Computed values

Crystal	Space group	Case	Functional	Result
AcNiZn	No. 187	-	r2SCAN	volume per atom 22.7 Å³/atom
PuRhHg	Cmcm	-	r2SCAN	Pu 6d partial density of states at the Fermi level per eV per Pu atom 0.44; Pu 5f partial density of states at the Fermi level per eV per Pu atom 2.49; Rh 4d partial density of states at the Fermi level per eV per Rh atom 0.36; Hg 5d partial density of states at the Fermi level per eV per Hg atom 0.017
YSc5Sb6	C2/m	-	r2SCAN+rVV10	mean Y Bader volume 16.2 Å³; mean Sc Bader volume 12.3 Å³; mean Sb Bader volume 38.8 Å³
CaNbVIr2	No. 119	-	r2SCAN	imaginary part of the interband dielectric function at 3 eV 10; imaginary part of the interband dielectric function at 5 eV 15
RbIn2NpBr6	No. 146	-	r2SCAN+rVV10 shifted to the HSE06 gap	n(0) 1.87; high-frequency relative permittivity 3.51; refractive index n (λ = 589 nm) 1.92; static electronic birefringence 0.009; Δn at 589 nm 0.007; Abbe number 24
Bi2Sn5S8	P-3m1	119Sn Mössbauer spectrum	r2SCAN+rVV10	site-averaged isomer shift δ_IS (CaSnO3 or SnO2 reference) 3.81 mm/s
ordered Cd0.8Zn0.2S	No. 160	-	r2SCAN	ratio of bulk to shear moduli (K/G) 3.34; longitudinal sound velocity 4.35 km s⁻¹; transverse sound velocity 2.01 km s⁻¹; mean acoustic wave velocity 2.27 km s⁻¹; T_Debye 233 K; κ_ph,min 0.56 W/(m·K)
xenon fluoride nitrate	No. 14	-	r2SCAN+rVV10	magnitude of C_Q(N) 0.879 MHz; highest-frequency N NQR line 0.677 MHz; electric field gradient V_zz at F 24.0 ×10²¹ V/m²; quadrupole asymmetry parameter for fluorine 0.01
C14H16N6NiO4S2	No. 2	-	r2SCAN+rVV10	ratio of bulk to shear moduli (K/G) 1.94; longitudinal sound velocity 3.88 km s⁻¹; transverse sound velocity 2.15 km s⁻¹; mean acoustic wave velocity 2.39 km s⁻¹; T_Debye 328 K; κ_ph,min 0.97 W/(m·K)
Zr4Pt2O	No. 227	-	r2SCAN	mean Zr Bader volume 14.3 Å³; mean Pt Bader volume 27.3 Å³; mean O Bader volume 11.1 Å³
Fe2Sb	No. 139	-	r2SCAN	electric field gradient V_zz at Sb -9.75 ×10²¹ V/m²; quadrupole asymmetry parameter for antimony 0.00; magnitude of C_Q(Sb) 128 MHz; highest-frequency Sb NQR line 38.4 MHz
BaMgBiH	No. 156	-	r2SCAN+rVV10	electric field gradient V_zz at H 0.26 ×10²¹ V/m²; quadrupole asymmetry parameter for hydrogen 0.00; magnitude of C_Q(H) 0.018 MHz; highest-frequency H NQR line 0.013 MHz
ordered VW1.5Mo1.5	No. 71	-	r2SCAN	number of electrons in occupied 3d states per V atom 3.9; vanadium 3d band centre (filled states only, Fermi level at zero) -1.57 eV; number of electrons in occupied 5d states per W atom 4.9; tungsten 5d band centre (filled states only, Fermi level at zero) -2.80 eV; number of electrons in occupied 4d states per Mo atom 5.3; molybdenum 4d band centre (filled states only, Fermi level at zero) -2.78 eV
C26H34N2O4	No. 1	-	r2SCAN+rVV10	m_e* (DOS) 12 m0; effective conduction band density of states (300 K) 1.1e+21 per cm³; energy offset of the second conduction band from the first 0.03 eV; effective hole mass 28 m0; hole density-of-states effective mass 16 m0; N_V (300 K) 1.6e+21 per cm³
YThOsGa	No. 38	-	r2SCAN	number of electrons in occupied 5d states per Os atom 7.0; osmium 5d band centre (filled states only, Fermi level at zero) -2.14 eV; number of electrons in occupied 4s states per Ga atom 1.1; gallium 4s band centre (filled states only, Fermi level at zero) -6.61 eV; number of electrons in occupied 4p states per Ga atom 2.2; gallium 4p band centre (filled states only, Fermi level at zero) -2.18 eV
BaSr2WN4	Pmn21	-	r2SCAN shifted to the HSE06 gap	optical absorption edge at 1 μm⁻¹ (direct transitions only) 3.52 eV; calculated energy difference ΔE (absorption onset minus band gap) 0.42 eV; optical absorption edge at 10 μm⁻¹ (direct transitions only) 3.76 eV; direct-transition absorption coefficient α(589 nm) 0.00 per μm; theoretical maximum power conversion efficiency of a 0.5 μm thick solar cell from direct absorption 1.5 %